Computed values

Mn₃Se₂S [No. 187] / r²SCAN+rVV10 / magnetic moment 0.00 Bohr magnetons per atom
GaInTe₃ [No. 8] / r²SCAN+rVV10 / enthalpy of formation -0.39 eV atom⁻¹
Zn₂CuO₃ [No. 9] / r²SCAN (remark: the magnetic order is undecided) / max. atomic moment 0.65 μ_B / saturation magnetisation μ_0M_s 0.17 T / spin polarization ratio at the Fermi energy (absolute value) 100 % / energy gain of the FM state over the most stable alternative spin configuration 1 meV per magnetic atom
Sc₂SrSiO₆ [No. 14] / PET-MAD, harmonic, on a structure that the potential relaxed and DFT didn't / lowest zone-center optical phonon frequency (MLIP, imaginary shown as negative) 91 cm⁻¹ / ω_max(Γ) (MLIP, no LO-TO splitting) 945 cm⁻¹ / minimum phonon frequency over cell-doubling q-points with a machine-learned interatomic potential (negative values denote imaginary frequencies) 55 cm⁻¹ / largest imaginary phonon frequency from a machine-learning potential (given as negative, 0 if none) 0 cm⁻¹ / maximum phonon frequency (machine-learning potential) 984 cm⁻¹ / ⟨ωph⟩ (ML potential) 399 cm⁻¹
CdNa₂GeS₄ [No. 7] / r²SCAN+rVV10 / V/N 24.8 Å3/atom
AgZn2InSe4 [P3m1] / r²SCAN+rVV10 / enthalpy of formation -0.61 eV atom⁻¹
Sn₃CuAs₅ [No. 8] / r²SCAN+rVV10 / V/N 25.5 Å3/atom
Sn₃PbSe₄ [No. 221] / r²SCAN+rVV10 / volumetric mass density 6.67 g/cm³ / decomposition energy (negative if stable) 37 meV/atom / atomisation energy per atom 3.53 eV atom⁻¹ / DOS(EF) 0.01 per eV per atom